DFT results

According to r2SCAN with the RPA's correction, a neutral O vacancy defect in Ba2HfO4 (I4/mmm) has a formation energy of a neutral O vacancy including the random phase approximation correction of 6.92 eV. According to r2SCAN with the RPA's correction, a neutral O vacancy defect in Cd3SiO5 (P4/nmm) has a formation energy of a neutral O vacancy including the random phase approximation correction of 3.11 eV. At the r2SCAN with the RPA's correction level, a neutral O vacancy defect in Ca3PbTi4O12 (Pm) shows a formation energy of a neutral O vacancy including the random phase approximation correction of 5.41 eV. According to r2SCAN with the RPA's correction, a neutral O vacancy defect in ilmenite-type ZnGeO3 (R-3) has a formation energy of a neutral O vacancy including the random phase approximation correction of 5.04 eV. According to r2SCAN with the RPA's correction, a neutral O vacancy defect in Ca2BiO2(AsO4) (Cmc2_1) has a formation energy of a neutral O vacancy including the random phase approximation correction of 3.26 eV. At the r2SCAN with the RPA's correction level, a neutral O vacancy in geikielite (MgTiO3) (R-3) shows a formation energy of a neutral O vacancy including the random phase approximation correction of 6.37 eV. According to r2SCAN with the RPA's correction, a neutral O vacancy defect in scheelite HfGeO4 has a formation energy of a neutral O vacancy including the random phase approximation correction of 4.61 eV.